An In atom (bonded to 5 O; 3.20 Å from the defect) at an O vacancy (charge +2; the missing O was bonded to 2 In and 1 Ga; nearest metals Ga at 2.1 Å, In at 2.3 Å, In at 3.2 Å, In at 3.2 Å and Zn at 4.0 Å) in low-density a-InGaZnO4 (ρ = 4.75 g/cm³) was studied in HSE06 on r2SCAN geometries (remark: such values missed their lab check, which had only other elements; a learned potential made the glass; includes a lasting rearrangement of the glass), where its ¹¹⁵In quadrupolar coupling constant C_Q equals -270 MHz.
An In atom (with a share of the trapped electrons; neighbours O at 2.06, 2.15, 2.18 and 2.27 Å; nearest metal In at 2.82 Å; 2.25 Å from the defect) at an O vacancy holding one H (charge -1; as H on metal; the missing O was bonded to 3 In; nearest metals In at 1.7 Å, In at 2.0 Å, In at 2.3 Å, In at 2.9 Å and Zn at 3.4 Å) in amorphous indium-zinc oxide (5:1 In:Zn) was studied in LAK on r2SCAN geometries (remark: such values missed their lab check, which had only other elements; a learned potential made the glass; the structure isn't a minimum in HSE06; it may ionize in a larger cell; metals trap two of the electrons, and in HSE06 such forms are almost never as stable as charge +1), where its ¹¹⁵In quadrupolar coupling constant C_Q equals -280 MHz and its EFG asymmetry parameter η equals 0.66.
Within DFT (r2SCAN), an In atom (bonded to 5 O at 2.04 to 2.42 Å) in amorphous In-Ga oxide (In:Ga = 1:1) (defect-free, quenched sample 5) (remark: such values missed their lab check, which had only other elements; a learned potential made the glass) is found to have a ¹¹⁵In quadrupolar coupling constant C_Q of -359 MHz and an EFG asymmetry parameter η of 0.63.
An In atom (bonded to 4 O and 1 H; to 5 O without the defect; 1.96 Å from the defect) at an O vacancy holding one H (charge +1; as H on metal; the missing O was bonded to 2 In and 2 Zn; nearest metals Zn at 1.9 Å, In at 2.3 Å, Zn at 2.6 Å, In at 2.7 Å and Zn at 3.1 Å) in amorphous In-Zn oxide (In:Zn = 1:2) was studied in LAK on r2SCAN geometries (remark: such values missed their lab check, which had only other elements; a learned potential made the glass; the sign means little, as η is near 1), where its ¹¹⁵In quadrupolar coupling constant C_Q equals 265 MHz.
An In atom (neighbours O at 2.09, 2.12, 2.22 and 2.31 Å; H at 1.75 Å; nearest metal In at 3.13 Å; 1.75 Å from the defect) at an O vacancy holding two H (charge +2; as one H on metal and a hydroxyl; the missing O was bonded to 3 In and 1 Zn; nearest metals Zn at 1.7 Å, In at 2.0 Å, In at 2.6 Å, In at 3.0 Å and In at 3.6 Å) in amorphous indium-zinc oxide (1:3 In:Zn) was studied in DFT (r2SCAN) (remark: such values missed their lab check, which had only other elements; a learned potential made the glass), where its ¹¹⁵In quadrupolar coupling constant C_Q equals -258 MHz and its EFG asymmetry parameter η equals 0.79.
An In atom (bonded to 6 O; 2.71 Å from the defect) at interstitial H (charge +1; as a hydroxyl; nearest metals In at 2.7 Å, In at 2.7 Å, In at 2.7 Å, In at 3.2 Å and In at 3.8 Å) in In2O3 in the amorphous phase was studied in HSE06 on r2SCAN geometries (remark: such values missed their lab check, which had only other elements; a learned potential made the glass; the structure isn't a minimum in HSE06), where its ¹¹⁵In quadrupolar coupling constant C_Q equals 150 MHz.
An In atom (bonded to 5 O; 3.81 Å from the defect) at an O vacancy holding one H (charge -1; as H on metal; the missing O was bonded to 2 In and 1 Ga; nearest metals In at 1.6 Å, In at 2.1 Å, Ga at 2.4 Å, Zn at 3.6 Å and In at 3.9 Å) in amorphous phase of In-Ga-Zn-O with 10:1:1 cation stoichiometry was studied in HSE06 on r2SCAN geometries (remark: such values missed their lab check, which had only other elements; a learned potential made the glass; it may ionize in a larger cell; metals trap two of the electrons, and in HSE06 such forms are almost never as stable as charge +1), where its ¹¹⁵In quadrupolar coupling constant C_Q equals 248 MHz.
An In atom (bonded to 4 O; to 5 O without the defect; 2.58 Å from the defect) at an O vacancy (charge +2; the missing O was bonded to 2 In and 2 Zn; nearest metals Zn at 2.4 Å, In at 2.6 Å, Zn at 2.6 Å, In at 2.7 Å and In at 3.3 Å) in amorphous In-Ga-Zn oxide (In:Ga:Zn = 5:1:3) was studied in DFT (r2SCAN) (remark: such values missed their lab check, which had only other elements; a learned potential made the glass; includes a lasting rearrangement of the glass), where its ¹¹⁵In quadrupolar coupling constant C_Q equals 212 MHz and its EFG asymmetry parameter η equals 0.41.
Within HSE06 on r2SCAN geometries, an In atom (bonded to 6 O at 2.09 to 2.54 Å) in amorphous phase of In-Ga-Zn-O with 3:1:1 cation stoichiometry (melt-quench model no. 8, without defects) (remark: such values missed their lab check, which had only other elements; a learned potential made the glass; the sign means little, as η is near 1) is found to have a ¹¹⁵In quadrupolar coupling constant C_Q of 195 MHz.
An In atom (bonded to 6 O; 2.99 Å from the defect) at interstitial H (charge -1; as a hydroxyl; nearest metals In at 2.5 Å, In at 2.5 Å, Zn at 2.5 Å, In at 2.8 Å and In at 3.0 Å) in amorphous phase of In-Ga-Zn-O with 4:1:1 cation stoichiometry was studied in HSE06 on r2SCAN geometries (remark: such values missed their lab check, which had only other elements; a learned potential made the glass; metals trap two of the electrons, and in HSE06 such forms are almost never as stable as charge +1; includes a lasting rearrangement of the glass; the sign means little, as η is near 1), where its ¹¹⁵In quadrupolar coupling constant C_Q equals -114 MHz.
An In atom (bonded to 5 O; to 6 O without the defect; 3.85 Å from the defect) at an O vacancy (charge +2; the missing O was bonded to 2 In and 1 Zn; nearest metals In at 2.4 Å, Zn at 2.6 Å, In at 2.8 Å, In at 3.0 Å and In at 3.1 Å) in amorphous indium-zinc oxide (2:1 In:Zn) was studied in LAK on r2SCAN geometries (remark: such values missed their lab check, which had only other elements; a learned potential made the glass), where its ¹¹⁵In quadrupolar coupling constant C_Q equals -227 MHz.
Within HSE06 on r2SCAN geometries, an In atom (bonded to 5 O; 3.80 Å from the defect) at an O vacancy holding one H (charge +1; as H on metal; the missing O was bonded to 4 In; nearest metals In at 2.2 Å, In at 2.3 Å, In at 2.3 Å, In at 2.4 Å and In at 3.6 Å) in amorphous indium-gallium oxide (3:1 In:Ga) (remark: such values missed their lab check, which had only other elements; a learned potential made the glass) is found to have a ¹¹⁵In quadrupolar coupling constant C_Q of -300 MHz.
An In atom (bonded to 6 O; 2.58 Å from the defect) at interstitial H (charge +1; as a hydroxyl; nearest metals In at 2.6 Å, In at 2.6 Å, Ga at 2.6 Å, Ga at 2.7 Å and In at 3.0 Å) in amorphous phase of In-Ga-Zn-O with 3:2:1 cation stoichiometry was studied in LAK on r2SCAN geometries (remark: such values missed their lab check, which had only other elements; a learned potential made the glass), where its ¹¹⁵In quadrupolar coupling constant C_Q equals -207 MHz.
Within HSE06 on r2SCAN geometries, an In atom (bonded to 5 O at 2.00 to 2.18 Å) (the lower in coupling of 2 such) in amorphous indium-gallium oxide (2:1 In:Ga) (melt-quench model no. 8, without defects) (remark: such values missed their lab check, which had only other elements; a learned potential made the glass) is found to have a ¹¹⁵In quadrupolar coupling constant C_Q of 147 MHz.
Within LAK on r2SCAN geometries, an In atom (bonded to 6 O; 2.76 Å from the defect) at an O vacancy (charge +2; the missing O was bonded to 2 In and 1 Zn; nearest metals Zn at 2.1 Å, In at 2.4 Å, In at 2.8 Å, Zn at 3.1 Å and Zn at 3.1 Å) in amorphous phase of In-Ga-Zn-O with 2:1:3 cation stoichiometry (remark: such values missed their lab check, which had only other elements; a learned potential made the glass; includes a lasting rearrangement of the glass) is found to have a ¹¹⁵In quadrupolar coupling constant C_Q of 327 MHz.
Within DFT (r2SCAN), an In atom (bonded to 5 O; 3.08 Å from the defect) at an O vacancy (charge +2; the missing O was bonded to 1 In, 1 Ga and 1 Zn; nearest metals Ga at 1.9 Å, Zn at 2.1 Å, In at 3.0 Å, In at 3.1 Å and In at 3.4 Å) in amorphous In-Ga-Zn oxide (In:Ga:Zn = 1:2:1) (remark: such values missed their lab check, which had only other elements; a learned potential made the glass; the structure isn't a minimum in HSE06; includes a lasting rearrangement of the glass; the sign means little, as η is near 1) is found to have a ¹¹⁵In quadrupolar coupling constant C_Q of -188 MHz and an EFG asymmetry parameter η of 0.96.
Within HSE06 on r2SCAN geometries, an In atom (bonded to 5 O; 3.67 Å from the defect) at an O vacancy with one H 3.6 Å away (charge -1; as H on metal; the missing O was bonded to 1 In and 3 Zn; the metals nearest to the vacant site are In at 2.0 Å, Zn at 2.1 Å, In at 2.4 Å, In at 2.6 Å and Zn at 3.1 Å) in amorphous indium-zinc oxide (1:1 In:Zn) (remark: such values missed their lab check, which had only other elements; a learned potential made the glass; it may ionize in a larger cell; metals trap two of the electrons, and in HSE06 such forms are almost never as stable as charge +1) is found to have a ¹¹⁵In quadrupolar coupling constant C_Q of -182 MHz.
An In atom (bonded to 6 O; to 5 O without the defect; 2.56 Å from the defect) at interstitial H (charge +1; as a hydroxyl; nearest metals In at 2.6 Å, In at 2.6 Å, Zn at 2.7 Å, Zn at 2.7 Å and In at 3.0 Å) in amorphous phase of In-Ga-Zn-O with 5:1:6 cation stoichiometry was studied in HSE06 on r2SCAN geometries (remark: such values missed their lab check, which had only other elements; a learned potential made the glass), where its ¹¹⁵In quadrupolar coupling constant C_Q equals 318 MHz.
Within DFT (r2SCAN), an In atom (bonded to 5 O; 2.55 Å from the defect) at an O vacancy with one H 3.6 Å away (charge -1; as H on metal; the missing O was bonded to 1 In and 2 Ga; the metals nearest to the vacant site are In at 1.5 Å, Ga at 1.7 Å, In at 2.5 Å, Ga at 3.0 Å and Ga at 3.3 Å) in amorphous indium-gallium oxide (1:2 In:Ga) (remark: such values missed their lab check, which had only other elements; a learned potential made the glass; metals trap two of the electrons, and in HSE06 such forms are almost never as stable as charge +1; the sign means little, as η is near 1) is found to have a ¹¹⁵In quadrupolar coupling constant C_Q of 300 MHz and an EFG asymmetry parameter η of 0.95.
Within HSE06 on r2SCAN geometries, an In atom (bonded to 6 O; 3.81 Å from the defect) at an O vacancy (charge +2; the missing O was bonded to 2 In, 1 Ga and 1 Zn; nearest metals In at 1.9 Å, Ga at 2.0 Å, In at 2.6 Å, In at 2.9 Å and Zn at 3.2 Å) in amorphous In-Ga-Zn oxide (In:Ga:Zn = 3:1:2) (remark: such values missed their lab check, which had only other elements; a learned potential made the glass; includes a lasting rearrangement of the glass; the sign means little, as η is near 1) is found to have a ¹¹⁵In quadrupolar coupling constant C_Q of 241 MHz.
An In atom (bonded to 7 O; 3.79 Å from the defect) at an O vacancy holding one H (charge +1; as H on metal; the missing O was bonded to 1 Ga and 3 Zn; nearest metals Zn at 2.0 Å, Zn at 2.2 Å, Ga at 2.3 Å, Zn at 2.7 Å and Zn at 3.3 Å) in amorphous phase of In-Ga-Zn-O with 2:1:2 cation stoichiometry was studied in DFT (r2SCAN) (remark: such values missed their lab check, which had only other elements; a learned potential made the glass), where its ¹¹⁵In quadrupolar coupling constant C_Q equals -86 MHz and its EFG asymmetry parameter η equals 0.54.
Within DFT (r2SCAN), an In atom (bonded to 5 O; 2.94 Å from the defect) at interstitial H (charge -1; as a hydroxyl; nearest metals Zn at 2.4 Å, Zn at 2.4 Å, Ga at 2.8 Å, In at 2.9 Å and Ga at 3.0 Å) in amorphous phase of In-Ga-Zn-O with 2:1:1 cation stoichiometry (remark: such values missed their lab check, which had only other elements; a learned potential made the glass; it may ionize in a larger cell; metals trap two of the electrons, and in HSE06 such forms are almost never as stable as charge +1) is found to have a ¹¹⁵In quadrupolar coupling constant C_Q of -351 MHz and an EFG asymmetry parameter η of 0.33.
An In atom (bonded to 4 O; 3.90 Å from the defect) at interstitial H (charge +1; as a hydroxyl; nearest metals Ga at 2.4 Å, Ga at 2.5 Å, Ga at 2.9 Å, Ga at 2.9 Å and In at 3.4 Å) in amorphous phase of In-Ga-Zn-O with 2:3:1 cation stoichiometry was studied in DFT (r2SCAN) (remark: such values missed their lab check, which had only other elements; a learned potential made the glass), where its ¹¹⁵In quadrupolar coupling constant C_Q equals -353 MHz and its EFG asymmetry parameter η equals 0.41.